1. low-cristobalite SiO₂(101) with 4.9 F per nm², ligand transfer F* + Al(CH3)3 → CH3* + AlF(CH3)2, which hands CH3 to a top Si atom (originally bonded to 3 O and 1 F), simulation cell with a 1.63 nm² cross-section parallel to the surface: r2SCAN+rVV10 (remark: this method missed its lab check on barriers; a higher saddle may lie on the way) activation energy from the adsorbed state 0.59 eV, relative energy of the transition state, with the separated reactants as zero 0.11 eV, reverse activation energy from the adsorbed products 1.54 eV, highest overall barrier between any state and a later state, with the desorption step counted 0.69 eV
2. Si(111) with every top Si atom bearing a single F, etch step (*Si)3SiF + H2O(g) + H2O(g) → (*Si)3Si(OH) + HF(g) + H2O(g) (H2O replacing F, with a second H2O as the proton's relay), simulation cell with a 1.15 nm² cross-section parallel to the surface: HSE06-D3(BJ)//r2SCAN+rVV10 (remark: r2SCAN+rVV10 missed its lab check on barriers) activation energy from the adsorbed state 0.36 eV, relative energy of the transition state, with the separated reactants as zero -0.32 eV, reverse activation energy from the adsorbed products 0.18 eV, highest overall barrier between any state and a later state, with the desorption step counted 0.91 eV